* baddeleyite-type hafnium oxide, (N<sub>O</sub>–Mg<sub>Hf</sub>) defect complex, energetically preferred configuration in each charge state: DD-r2SCAN (remark: the supercell may bias an open shell's anisotropy; not checked against measurements) slope of the formation energy with tensile biaxial strain in the (001) plane (charge +2, Fermi level at the valence band top) -112 meV/%, slope of the formation energy with tensile strain under uniaxial stress along [100] (charge +2, Fermi level at the valence band top) -9 meV/%
* α-alumina, V<sub>Al</sub>, energetically preferred configuration in each charge state: DD-r2SCAN (remark: the supercell may bias an open shell's anisotropy; not checked against measurements) slope of the formation energy with tensile biaxial strain in the (001) plane (charge -2, Fermi level at the valence band top) -241 meV/%, slope of the formation energy with tensile strain under uniaxial stress along [100] (charge -2, Fermi level at the valence band top, minimum over orientations) -97 meV/%, slope of the formation energy with tensile strain under uniaxial stress along [100] (charge -2, Fermi level at the valence band top, maximum over orientations) -73 meV/%
* InGaZnO4 (space group P2/m), N on O's site next to N on O's site, with its cations ordered, in its lowest form at each charge: DFT (r2SCAN) (remark: the supercell may bias an open shell's anisotropy; not checked against measurements) slope of the formation energy with tensile biaxial strain in the (001) plane (charge +1, Fermi level at the valence band top) 120 meV/%, slope of the formation energy with tensile strain under uniaxial stress along [100] (charge +1, Fermi level at the valence band top) -23 meV/%